Simulation summary

| Crystal | Space group | Functional | Remark | Top optical phonon [cm-1] |
|---|---|---|---|---|
| SeS2 | C2 | r2SCAN+rVV10 | without LO-TO splitting | 438 |